Simulation summary

At the r2SCAN+rVV10 level, InSb$_2$Se$_3$S$_3$ (space group P$\bar{3}$1m) shows an incompressibility of 31 GPa.
According to r²SCAN, the (010) TiAg$_2$Al$_2$ surface (space group Cmmm) (slab: large) has an adsorption energy E$_{ads}$ of F at the r2SCAN level of -0.41 eV.